When an In atom (bonded to 5 O at 2.01 to 2.18 Å) in amorphous InGaZnO4 (defect-free, quenched sample 1) is calculated with HSE06 on r2SCAN geometries (remark: such values missed their lab check, which had only other elements; a learned potential made the glass), the quadrupole coupling C_Q of ¹¹⁵In is -201 MHz.